DFT results

* tetragonal BaIn6Bi2 [P4/mmm]: r2SCAN+rVV10 mean interband ε″ (800–2500 nm) 61
* trigonal Ba3Pt2Zn2As4 [P-3m1]: r2SCAN+rVV10 mean interband ε″ (800–2500 nm) 6.7
* monoclinic Pd8Ag2Bi [C2/m]: DFT-r2SCAN mean interband ε″ (800–2500 nm) 50
* orthorhombic ScRhCuAu [Pmmm]: DFT-r2SCAN mean interband ε″ (800–2500 nm) 25
* RhIr3Ga4 [P4/mmm]: DFT-r2SCAN mean interband ε″ (800–2500 nm) 23
* hexagonal Mg3IrAl3Si2 [P-62m]: DFT-r2SCAN mean interband ε″ (800–2500 nm) 17
* hexagonal SmAuIn [P-62m]: DFT-r2SCAN mean interband ε″ (800–2500 nm) 30
* tetragonal Rh2TaAl [I4/mmm]: DFT-r2SCAN mean interband ε″ (800–2500 nm) 22
* BaMgAlGe2 [I-4m2]: DFT-r2SCAN mean interband ε″ (800–2500 nm) 12
* YRuRhP2 [I-4m2]: DFT-r2SCAN mean interband ε″ (800–2500 nm) 27
* LaRuGa4 [Pmma]: DFT-r2SCAN mean interband ε″ (800–2500 nm) 24
* tetragonal Pd5Au2Zn [I4/mmm]: DFT-r2SCAN mean interband ε″ (800–2500 nm) 40
* Ag6Au5Ga [C2/m]: DFT-r2SCAN mean interband ε″ (800–2500 nm) 27
* tetragonal CaFeRuSi2 [I-4m2]: DFT-r2SCAN mean interband ε″ (800–2500 nm) 22
* tetragonal Co2MoSi [P4/mmm]: DFT-r2SCAN mean interband ε″ (800–2500 nm) 22
* Nb4InC2Sb [P-6m2]: DFT-r2SCAN mean interband ε″ (800–2500 nm) 41
* MgMo2Si2 [P4/mbm]: DFT-r2SCAN mean interband ε″ (800–2500 nm) 8.0
* orthorhombic Pt2NiSi [Fmmm]: DFT-r2SCAN mean interband ε″ (800–2500 nm) 40
* hexagonal Sc4AuGaC2 [P-6m2]: DFT-r2SCAN mean interband ε″ (800–2500 nm) 23
* Pd2Au5Zn5 [C2/m]: DFT-r2SCAN mean interband ε″ (800–2500 nm) 43
* tetragonal LaYIr2B2N2 [P4mm]: DFT-r2SCAN mean interband ε″ (800–2500 nm) 18
* Y3Rh3InSn2 [Amm2]: DFT-r2SCAN mean interband ε″ (800–2500 nm) 28
* Rh2IrGa4 [Cmmm]: DFT-r2SCAN mean interband ε″ (800–2500 nm) 24
* tetragonal LaGa2 [I41/amd]: DFT-r2SCAN mean interband ε″ (800–2500 nm) 15
* ZrMnAl2 [Cmcm]: DFT-r2SCAN mean interband ε″ (800–2500 nm) 29
* tetragonal CeSbN [P4/nmm]: DFT-r2SCAN mean interband ε″ (800–2500 nm) 33
* rhombohedral SrZn3Sb3 [R-3]: r2SCAN+rVV10 mean interband ε″ (800–2500 nm) 12
* tetragonal TiMn2Al5 [I4/mmm]: DFT-r2SCAN mean interband ε″ (800–2500 nm) 34
* orthorhombic BaInGe2 [Pnma]: DFT-r2SCAN mean interband ε″ (800–2500 nm) 25
* orthorhombic WMo2 [Fmmm]: DFT-r2SCAN mean interband ε″ (800–2500 nm) 21
* Y6GeTe2S3 [C2/m]: DFT-r2SCAN mean interband ε″ (800–2500 nm) 18
* TiCuSb [I4/mmm]: DFT-r2SCAN mean interband ε″ (800–2500 nm) 27